With HSE06, we obtain for Hf on Ga's site in zinc-blende GaAs (F-43m) (charge +1) (remark: from a small supercell, whose images affect the defect strongly) an on-site IFC of Hf (isotropic) of 14.0 eV/Å².
With r²SCAN + a Boltzmann size-effect model, we obtain for the Sr-Au compound SrAu5 (P6/mmm) ((11-20)-oriented single crystal, current in the (11-20) plane at 90° to [0001], completely diffuse boundary scattering at the surfaces) (remark: not checked against measurements; its bulk resistivity comes from a calculation that missed its lab check) a film resistivity ρ at t = 5 nm, T = 295 K of 41.0 uOhm cm, a film resistivity ρ at t = 10 nm, T = 295 K of 31.4 uOhm cm and a film resistivity ρ at t = 20 nm, T = 295 K of 26.7 uOhm cm.
Calculations on an O atom (bonded to 2 In, 1 Ga and 1 Zn at 1.92 to 2.18 Å) in amorphous InGaZnO4 of low density (5.53 g/cm³) (defect-free, quenched sample 2) with r²SCAN (remark: such values missed their lab check; a learned potential made the glass) yield a C_Q(¹⁷O) of -2.43 MHz and a quadrupolar asymmetry parameter ηQ of 0.67.
With a collision-limit estimate on ωB97M(2)//PBE0-D3(BJ), we obtain for the gas-phase reaction RhCp(CO)(NMe3) → RhCp(CO) + NMe3 (remark: not checked against measurements; a ground state's spin is unsure) an upper limit of log10 k∞ (k∞ in s⁻¹) at 200 °C of 1.7, an upper limit of log10 k∞ (k∞ in s⁻¹) at 300 °C of 4.7 and an upper limit of log10 k∞ (k∞ in s⁻¹) at 400 °C of 6.9.
Calculations on Mo((CH3)3CN)2(N(CH3)2)2(NH2) adsorbed on Mo/N-terminated β-Mo2N(001) with RPBE//rev-vdW-DF2 (remark: the same calculation in rev-vdW-DF2 missed its lab check) yield an E_f (vs. Mo(s), CH4(g), NH3(g), H2(g)) of 12.66 eV.
With HSE06, we obtain for interstitial F in monoclinic HfO2 (P21/c) (remark: a lower state may be missing; the guest may have taken a host atom's site; this method missed its lab check) a q_max (stable charge states) of 1 e.
Calculations on loss of hydrogen to the surface, cyclo[CH2CH2CH2CH2CHCH]* → cyclo[CH2CH2CH2CHCHCH]* + H*, on Ru/Si-terminated CsCl-type RuSi(110) with rev-vdW-DF2 (remark: this method missed its lab check) yield a transition-state energy relative to the adsorbed reactant of 0.83 eV and a transition-state energy relative to the gas-phase reactant of -0.10 eV.
With PBEsol + Landauer transport, we obtain for manganese on the Sc sublattice at the Σ5 (210)[001] symmetric tilt grain boundary in L1₂-ordered Al3Sc (boundary loaded with 0.89 solute atoms per nm²) (remark: the same calculation in r2SCAN missed its lab check on pure metals' clean boundaries; what a magnetic solute adds depends strongly on the functional; may not be converged) a spin-up specific resistance of 3.56 fΩ m² and a spin-down specific resistance of 3.07 fΩ m².
With r²SCAN, we obtain for an O atom (bonded to 3 Ga; 3.26 Å from the defect) at interstitial H (charge -1; as a hydroxyl; nearest metals Ga at 2.4 Å, Ga at 2.5 Å, Ga at 2.9 Å, In at 3.1 Å and Ga at 3.3 Å) in amorphous In-Ga-Zn oxide (In:Ga:Zn = 1:4:1) (remark: not checked against measurements; a learned potential made the glass; metals trap two of the electrons, and in HSE06 such forms are almost never as stable as charge +1; without the cell's charged background, about 0.2 eV higher per unit of positive charge; with the core hole its sign may differ) an initial-state O 1s core-level binding energy shift relative to the O average in the defect-free film of 0.42 eV and an initial-state contribution to the O 1s binding energy shift, referenced to the same atom with no defect present of -0.04 eV.
Calculations on the aqueous equilibrium [ScCl(H2O)7]²⁺ + Cl⁻ ⇌ [ScCl2(H2O)5]⁺ + 2 H2O with ωB97M-V/SMD//B3LYP-D4 with no outer waters (remark: this method missed its lab check; the method's mean absolute error on like measurements is 8.1 log units) yield a log10 of the stability constant at 25 °C of 8.4 and a ΔrG⦵(25 °C) of -48.1 kJ/mol.
Calculations on O-precovered Rh(111) (9.9 × 10¹⁴ O cm⁻²): H2* → 2 H* (A = 1.01 nm²) with harmonic transition-state theory on r²SCAN+rVV10//rev-vdW-DF2 (remark: the same calculation in rev-vdW-DF2 missed its lab check on clean surfaces' barriers; the layer rearranges into a higher form than its reference, and a lower one may exist; the search may have missed a lower arrangement of the layer; getting through the layer probably has a higher barrier; the slab's lower magnetic state isn't used) yield a log10 of the rate constant of the forward reaction in s⁻¹ at 200 °C of 8.5, a log10 of the rate constant of the forward reaction in s⁻¹ at 300 °C of 8.8, a log10 of the rate constant of the forward reaction in s⁻¹ at 400 °C of 9.1, a log₁₀(k_−1/s⁻¹), reverse step, per site with θ = 1 for each reacting adsorbate, T = 300 °C of 9.6 and a decadic logarithm of the reactive sticking coefficient at 300 °C in the absence of blocking by the layer of -2.9.
Calculations on dissociation of adsorbed Si2H6 into SiH3SiH2* and H* on Si-terminated C54 TiSi2(111) with rev-vdW-DF2 yield a stretched Si-H bond length in the TS geometry (bond breaking) of 2.24 Å, a transition-state imaginary-mode wavenumber with immobile slab atoms, sign dropped of 22 cm^-1, a transition-state net Bader charge of the adsorbate of -0.63 e and a ZPE correction to the forward barrier of 0.00 eV.
Calculations on the elementary step Al(CH3)2Cl* → Al(CH3)2* + Cl* on the Al-terminated (110) surface of γ-TiAl with r²SCAN+rVV10//rev-vdW-DF2 (remark: this method puts whole depositions too far uphill; the slab's lower magnetic state isn't used) yield a ΔEr (each adsorbed species calculated separately) of 0.50 eV.
With HSE06, we obtain for an N vacancy close to the Si3N4/GaN interface for the two polar orientations of GaN (Si3N4/GaN interface #1 (Ga-polar, (0001)), 3.4 Å on the amorphous Si3N4 side, bonded to 3 Si) (remark: one site in one model) a spin-only total magnetic moment of the supercell, charge state -1 of 0.00 μ_B and a shortest Si-Si distance across the vacancy in charge state -1 of 2.48 Å.
With optB88-vdW//rev-vdW-DF2, we obtain for Co(acac)2 adsorbed on Si-terminated CoSi2(111) (acac: acetylacetonate) (remark: the same calculation in rev-vdW-DF2 missed its lab check on binding energies) a harmonic Gibbs free energy of adsorption at 10 Pa and 200 °C of -0.35 eV, a harmonic Gibbs free energy of adsorption at 10 Pa and 300 °C of 0.00 eV and a harmonic Gibbs free energy of adsorption at 10 Pa and 400 °C of 0.35 eV.
Calculations on the reaction Si-Si + H2O → Si-OH + H-Si of one molecule with one Si-Si bond in silicon-rich hydrogenated amorphous silicon nitride (SiN:H) with 13% H (modelled as Si52N56H16) (at the bond with the lowest transition state found) with r²SCAN+rVV10 (remark: barely checked against measurements; the glass is a bond-switching model; probably about 0.2 eV too low, to judge by coupled cluster on molecules) yield an activation energy Ea from the lowest-energy pre-reaction state at the bond of 0.85 eV.
With transition-state theory on rev-vdW-DF2//r²SCAN+rVV10, we obtain for trimethoxy(phenyl)silane adsorbed on methylated amorphous SiO2 (a model of SiOCH), with 2.8 Si-CH3 and 1.4 OH per nm² (1.45 nm² cell) (remark: not checked against measurements; one patch of a glass that a learned potential made; the slab may have a lower form) an Arrhenius desorption activation energy of the intact molecule at 250 °C of 0.93 eV, a common logarithm of k_des in s⁻¹ for the molecularly adsorbed species leaving intact at 150 °C of 8.5, a common logarithm of k_des in s⁻¹ for the molecularly adsorbed species leaving intact at 250 °C of 10.7, a common logarithm of k_des in s⁻¹ for the molecularly adsorbed species leaving intact at 350 °C of 12.1 and a common logarithm of k_des in s⁻¹ for the molecularly adsorbed species leaving intact at 450 °C of 13.1.
Calculations on an O atom (bonded to 2 In and 2 Zn at 2.11 to 2.19 Å) in In-Zn-O in the amorphous phase (In:Zn at. ratio 1:2) (defect-free, melt-quenched sample 2) with r²SCAN (remark: such values missed their lab check; a learned potential made the glass) yield a C_Q(¹⁷O) of -3.56 MHz and a quadrupolar asymmetry parameter ηQ of 0.42.
Calculations on F on O's site in theta-Al2O3 (C2/m) (in its lowest form at each charge) with DD-r²SCAN (remark: not checked against measurements) yield a lowest principal elastic dipole moment at charge +1 and EF = Ev (positive sign: defect expands the lattice) of 0.0 eV, a P2 (principal elastic dipole components ordered P1 ≤ P2 ≤ P3, positive = expansive), q = +1, EF = E_VBM of 2.6 eV and a maximum eigenvalue of the elastic dipole tensor Pij for q = +1 and EF = E_VBM (positive = expansive) of 3.3 eV.
Calculations on the SiClCH2CHCH2* → CH2CHCH2* + SiCl* step on the Si-terminated IrSi(011) surface, indexed with b < a < c with rev-vdW-DF2 (remark: this method missed its lab check; no saddle was found on the path) yield a barrier along the proposed path, relative to the adsorbed reactant of 0.94 eV.
Calculations on tetraisopropoxohafnium adsorbed on a full inhibitor layer of bis(dimethylamino)dimethylsilane (bound by SiMe2(NMe2)2 → SiC4H12N* + C2H6N*; 1.3 per nm²), less one molecule per cell, on bare W(110) (1.48 nm² cell) with transition-state theory on optB88-vdW//r²SCAN+rVV10 (remark: not checked against measurements; with estimated vibrations) yield an Arrhenius desorption activation energy of the intact molecule at 250 °C of 2.82 eV, a common logarithm of k_des in s⁻¹ for the molecularly adsorbed species leaving intact at 150 °C of -10.9, a common logarithm of k_des in s⁻¹ for the molecularly adsorbed species leaving intact at 250 °C of -4.5 and a common logarithm of k_des in s⁻¹ for the molecularly adsorbed species leaving intact at 350 °C of -0.2.
Calculations on MoBr2 adsorbed on the Si-terminated Mo5Si3(110) surface with optB88-vdW//rev-vdW-DF2 (remark: the same calculation in rev-vdW-DF2 missed its lab check) yield a formation energy E_f with respect to solid molybdenum and gaseous HBr and H2 of -3.04 eV.
Calculations on the reaction SiH3(g) + Cl* → SiH3Cl(g) (abstraction by a radical) at a surface Si atom on Cl-covered Si(001)-2×1 (2.36 nm² cell) with HSE06-D3(BJ)//r²SCAN+rVV10 with a ωB97M-V cluster correction (remark: r2SCAN+rVV10 missed its lab check on barriers; a barrierless path may exist) yield an activation energy from the adsorbed state of 0.25 eV, an ETS relative to separated reactants of 0.10 eV, a reverse barrier from the adsorbed products of 0.94 eV and a maximum uphill energy along the full pathway through desorption, from any state to any later one of 0.31 eV.
With r²SCAN with HSE06 band edges + a hydrogenic model with r²SCAN's band mass, we obtain for the Br_O defect in magnesium oxide (MgO) (Fm-3m) (best-case growth conditions for incorporation, μ_Br = -2.57 eV and μ_O = -5.95 eV with the elemental standard states as zero) (remark: not converged with the cell's size; not checked against measurements) a formation energy at the VBM for charge state 0 of 6.89 eV.